Simulation summary

HCOOH* + Cl* → HCOO* + HCl* on Mo(321) (7.2 Cl/nm² precoverage) (slab cell with a surface area of 1.11 nm²) was studied in rev-vdW-DF2 (remark: this method missed its lab check on clean surfaces' barriers; the barrier may be too high, as the path starts above the reactants' lowest state; the layer rearranges into a higher form than its reference, and a lower one may exist; it binds differently on the clean surface), where its ETS(covered) − ETS(clean), both relative to the gas phase equals 1.74 eV.

Within optB88-vdW//rev-vdW-DF2, SiH2Cl2(a) → SiH2Cl(a) + Cl(a) on Si-terminated Mo3Si(110) predosed to a coverage of 7.4 Br atoms/nm² (slab cell with a surface area of 1.35 nm²) (remark: the same calculation in rev-vdW-DF2 missed its lab check on clean surfaces' barriers; it binds differently on the clean surface) is found to have an ETS(covered) − ETS(clean), both relative to the gas phase of 3.25 eV.

Within r2SCAN+rVV10//rev-vdW-DF2, the reaction Ni(CH2CHCH2)(Cp)* → Ni(CH2CHCH)(Cp)* + H* on Ni-terminated δ-Ni2Si(100) (axes b < a < c) precovered with 3.8 Cl per nm² (1.05 nm² cell) (remark: the same calculation in rev-vdW-DF2 missed its lab check on clean surfaces' barriers; the barrier may be too high, as the path starts above the reactants' lowest state; the layer rearranges into a higher form than its reference, and a lower one may exist; it binds differently on the clean surface) is found to have an ETS(covered) − ETS(clean), both relative to the gas phase of 1.02 eV.

Within RPBE//rev-vdW-DF2, the reaction Co(acac)3* → Co(CH3C(O)CHC(CH2)O)(acac)2* + H* on Si-terminated CoSi2(111) precovered with 16.1 Si per nm² (1.49 nm² cell, acac: acetylacetonate) (remark: it binds differently on the clean surface) is found to have an ETS(covered) − ETS(clean), both relative to the gas phase of 0.87 eV.

*HCOOH → *COOH + *H on CH2CHCH2*-precovered Ir(211), 1.8 CH2CHCH2* nm⁻² (slab cell with a surface area of 1.09 nm²) was studied in r2SCAN+rVV10//rev-vdW-DF2 (remark: the same calculation in rev-vdW-DF2 missed its lab check on clean surfaces' barriers; the clean surface's value is doubtful), where its ETS(covered) − ETS(clean), both relative to the gas phase equals 0.09 eV.

Within r2SCAN+rVV10//rev-vdW-DF2, the reaction Cu(dmap)2* → Cu(CH3N(CH3)CH2C(CH3)O)(dmap)* + H* on Al-terminated θ-CuAl2(001) precovered with 16.4 H per nm² (1.83 nm² cell, dmap: 1-dimethylamino-2-propoxide) (remark: the same calculation in rev-vdW-DF2 missed its lab check on clean surfaces' barriers; the saddle has no imaginary mode on a rigid slab; the surface itself rearranges; the layer rearranges into a higher form than its reference, and a lower one may exist; may include a further rebuilding of the surface; the clean surface was searched harder than the layer) is found to have an ETS(covered) − ETS(clean), both relative to the gas phase of 0.94 eV.

Within RPBE//rev-vdW-DF2, the reaction Ru(C6H6)(chd)* + O* → Ru(cyclo[CCHCHCHCHCH])(chd)* + OH* on Ru(0001) precovered with 7.5 O per nm² (1.59 nm² cell, chd: 1,3-cyclohexadiene) (remark: a lower path, on which other bonds change too, may exist; the clean surface's cell may differ in width) is found to have an ETS(covered) − ETS(clean), both relative to the gas phase of 0.61 eV.

Within optB88-vdW//rev-vdW-DF2, the elementary step *Ti(CH3)Cl3 → *Ti(CH3)Cl2 + *Cl on Si-terminated C54-TiSi2(111) in the presence of 3.7 preadsorbed N(CH3)2 per nm² (slab cell with a surface area of 1.36 nm²) (remark: the same calculation in rev-vdW-DF2 missed its lab check on clean surfaces' barriers; the barrier may be far too high, as the path may not begin at the reactant's lowest pose; the saddle has no imaginary mode on a rigid slab; the surface itself rearranges; the layer rearranges into a higher form than its reference, and a lower one may exist; it binds differently on the clean surface) is found to have an ETS(covered) − ETS(clean), both relative to the gas phase of 0.96 eV.

Within rev-vdW-DF2, the surface reaction Rh(CH2CHCH2)3_ads → Rh(CH2CHCH2)2_ads + CH2CHCH2_ads on Rh(211) with an O precoverage of 7.9 × 10¹⁴ atoms/cm² (slab cell with a surface area of 1.78 nm²) (remark: this method missed its lab check on clean surfaces' barriers; it binds differently on the clean surface; the clean surface's value is doubtful) is found to have an ETS(covered) − ETS(clean), both relative to the gas phase of 2.46 eV.

Si3H8* → SiH3SiH2SiH2* + H*, Co/Si-terminated CoSi(100), 2.6 acac nm⁻² precoverage (1.56 nm² cell, acac: acetylacetonate) was studied in RPBE//rev-vdW-DF2 (remark: the clean surface's cell may differ in width; the clean surface's value is doubtful; the top lies below the separated reactants or products), where its ETS(covered) − ETS(clean), both relative to the gas phase equals 1.63 eV.

Within r2SCAN+rVV10//rev-vdW-DF2, the reaction Ni(CH2CHCH2)(Cp)* → Ni(Cp)* + CH2CHCH2* on Si-terminated NiSi2(111) precovered with 15.6 Ni per nm² (slab cell with a surface area of 1.15 nm²) (remark: the same calculation in rev-vdW-DF2 missed its lab check on clean surfaces' barriers; DFT didn't follow the whole path; it binds differently on the clean surface) is found to have an ETS(covered) − ETS(clean), both relative to the gas phase of -0.50 eV.

Within rev-vdW-DF2, the reaction H2* → 2 H* on Si-terminated IrSi(011) (axes b < a < c) precovered with 15.3 Si per nm² (slab cell with a surface area of 1.57 nm²) (remark: this method missed its lab check on clean surfaces' barriers; the layer is metastable; the clean surface was searched harder than the layer; the clean surface's value is doubtful) is found to have an ETS(covered) − ETS(clean), both relative to the gas phase of 0.18 eV.

the reaction Ni(dmap)2* → Ni(dmap)* + dmap* on Ni/Si-terminated NiSi(111) precovered with 3.9 I per nm² (1.54 nm² cell, dmap: 1-dimethylamino-2-propoxide) was studied in rev-vdW-DF2 (remark: this method missed its lab check on clean surfaces' barriers; the clean surface was searched harder than the layer), where its ETS(covered) − ETS(clean), both relative to the gas phase equals 1.01 eV.

Al(CH3)2Cl* → Al(CH3)2* + Cl* on Al-terminated Al3Ta(110) with 17.2 Al/nm² preadsorbed (slab cell with a surface area of 1.4 nm²) was studied in RPBE//rev-vdW-DF2 (remark: the clean surface was searched harder than the layer; the clean surface's value is doubtful), where its ETS(covered) − ETS(clean), both relative to the gas phase equals 0.19 eV.

the decomposition of CHCCHCC* to CCCHCC* + H* over Al/Co-terminated CoAl(110) in the presence of preadsorbed atomic oxygen (4.4 atoms/nm²) (slab cell with a surface area of 0.91 nm²) was studied in RPBE//rev-vdW-DF2 (remark: counts from the reactant's rearranged layer), where its ETS(covered) − ETS(clean), both relative to the gas phase equals 0.19 eV.

Within r2SCAN+rVV10//rev-vdW-DF2, Si3H8* → SiH3SiH2SiH2* + H* on tetragonal MoSi2(112), Si-terminated, 2.4 (CH3)3CN nm⁻² precoverage (slab cell with a surface area of 1.65 nm²) (remark: the same calculation in rev-vdW-DF2 missed its lab check on clean surfaces' barriers; the clean surface's cell may differ in width) is found to have an ETS(covered) − ETS(clean), both relative to the gas phase of 0.72 eV.

Within r2SCAN+rVV10//rev-vdW-DF2, the reaction Nb(CH3)3Cl2* → Nb(CH3)2Cl2* + CH3* on Si-terminated NbSi2(10-12) precovered with 6.5 CH3 per nm² (slab cell with a surface area of 1.53 nm²) (remark: the same calculation in rev-vdW-DF2 missed its lab check on clean surfaces' barriers; the barrier may be far too high, as the path may not begin at the reactant's lowest pose; the saddle has no imaginary mode on a rigid slab; the surface itself rearranges; the layer rearranges into a higher form than its reference, and a lower one may exist; may include a further rebuilding of the surface; it binds differently on the clean surface) is found to have an ETS(covered) − ETS(clean), both relative to the gas phase of 2.56 eV.

Within RPBE//rev-vdW-DF2, the reaction SiH2I2* → SiHI2* + H* on Ru/Si-terminated CsCl-type RuSi(110) precovered with 5.1 I per nm² (slab cell with a surface area of 0.97 nm²) (remark: it binds differently on the clean surface; the clean surface's value is doubtful) is found to have an ETS(covered) − ETS(clean), both relative to the gas phase of 2.35 eV.

Within optB88-vdW//rev-vdW-DF2, the reaction Sc(Me-amd)Cp2* → Sc(CH3NC(CH3)NCH2)Cp2* + H* on Al/Sc-terminated Al3Sc(111) precovered with 10.3 Sc per nm² (2.03 nm² cell, Me-amd: N,N'-dimethylacetamidinate) (remark: the same calculation in rev-vdW-DF2 missed its lab check on clean surfaces' barriers; the clean surface was searched harder than the layer; it binds differently on the clean surface; further bonds break past the saddle) is found to have an ETS(covered) − ETS(clean), both relative to the gas phase of -3.97 eV.

WCl6(ads) → WCl5(ads) + Cl(ads) on tetragonal WSi2(112) (Si termination, Cl precoverage 6.4 nm⁻²) (slab cell with a surface area of 1.24 nm²) was studied in RPBE//rev-vdW-DF2 (remark: the layer has a lower arrangement that the search missed; the barrier may be too high, as the path starts above the reactants' lowest state; the surface itself rearranges; the layer rearranges into a higher form than its reference, and a lower one may exist; may include a further rebuilding of the surface; it binds differently on the clean surface), where its ETS(covered) − ETS(clean), both relative to the gas phase equals 2.73 eV.

the reaction Si3H8* → SiH3SiH2SiH2* + H* on Si-terminated PtSi(011) (axes b < a < c) precovered with 4.4 PF3 per nm² (slab cell with a surface area of 1.58 nm²) was studied in optB88-vdW//rev-vdW-DF2 (remark: the same calculation in rev-vdW-DF2 missed its lab check on clean surfaces' barriers; the layer has a lower arrangement that the search missed; the search may have missed a lower arrangement of the layer; the clean surface was searched harder than the layer; the saddle is mainly another motion than the bond's breaking; it binds differently on the clean surface), where its ETS(covered) − ETS(clean), both relative to the gas phase equals 0.13 eV.